| Compound | Symmetry | Case | Functional | Remark | Net spin on all the Hf atoms [electrons] | Net spin on all the Li atoms [electrons] | Net spin on all the O atoms [electrons] |
|---|---|---|---|---|---|---|---|
| monoclinic HfO2 | P21/c | Li on Hf's site, charge -2, spin 1/2, about C1 symmetry | PBEsol on HSE06 geometries | this charge is never the stable one | -0.03 | 0.00 | 1.03 |